Computed values

- FePt2Zn (#123): optB88-vdW density of electronic states g(E) within roughly 0.2 eV on either side of the Fermi level 0.500 states/eV per atom, ⟨vF⟩ 5.419 10⁵ m/s, spin polarization near the Fermi level -41.19 %, largest on-site spin moment 2.968 Bohr magnetons
- TiCu2Al (P63/mmc): SevenNet-0 (machine-learned potential) (remark: without LO-TO splitting) maximum zone-center phonon frequency (no LO-TO splitting) 321 cm^-1
- LaGaOSe2 (#57): hybrid DFT (HSE06) calculated VBM–CBM gap 2.52 eV
- NbRuPtPd (#47): TM volume per atom 14.9 Å³ per atom
- Mo3Cu (#65): DFT (LDA) volume per atom 14.1 Å³ per atom
- AgMg2GaO4 (I-42m), +1.12% shear strain between [001] and [100]: PET-OMAD-S (machine-learned potential) (remark: without LO-TO splitting) maximum zone-center phonon frequency (no LO-TO splitting) 625 cm^-1
- Cs2MgSiTe4 (#121): DFT (r2SCAN) volumetric mass density 4.443 g/cc, average distance from each atom to its closest neighbor 2.860 Å, unit cell dimension a 9.214 Å, lattice constant c 7.295 Å, Si-site bond length averaged over the 4 nearest neighbours 2.548 Å
- TaTi2InB (#123): DFT-PBEsol B0 154 GPa
- scheelite-type YVO4 (#88), ε_[001] = +2%, uniaxial: HSE06+BSE ground-state direct-exciton binding energy 1.048 eV, lowest bright exciton energy 3.759 eV, n at 589 nm including e–h interaction 2.258; vs expt.: unstrained YVO4 (tetragonal, I41/amd): refractive index 2.1 (single crystal, average index)
- ScGaAl2N4 (#65), uniaxial [100] strain of +2.4%, laterally clamped: PBE0 calculated direct gap Eg,dir 4.143 eV
- ZrTiZn4 (#47): SevenNet-l3i5 (machine-learned potential) B0 118 GPa
- SrSe3 (#7): DFT (r2SCAN) hole eff. mass (directional harmonic avg.) 0.487 mₑ, shear modulus (VRH average) 12.79 GPa, aggregate Young's modulus Y (VRH) 33.70 GPa, Poisson's ratio (Voigt–Reuss–Hill average) 0.317, speed of sound (longitudinal, polycrystalline) 3.211 km s⁻¹
- Cs2ZnO2 (I4/mmm): OFR2 hole eff. mass (directional harmonic avg.) 1.909 mₑ
- SnSi2 (I-4m2), at 4 GPa: DFT (LDA) volume per atom 23.1 Å³ per atom
- Zr3TiF8 (R3m): rVV10 volume per atom 13.5 Å³ per atom
- Y2Ir2In (#71): hybrid DFT (HSE06) volume per atom 21.3 Å³ per atom